DFT results

tantalum disilicide, (0001) slab, ≈9 Å thick, Si → Al substitution at the outermost Si sites | revPBE | density of states within about 0.2 eV of the Fermi level 0.539 states/eV per atom
FeAl, (110) film, about 8 Å thick | DFT (PBEsol) | net magnetic moment 0.7 μB/atom
HZO (space group I-4m2, no. 119) | DFT (PBEsol) | volume 14 Å³/atom
LiSbSe2 (space group P21/m), (010) surface, 14.4 Å film | HSE06@PBE | computed band gap 0.7 eV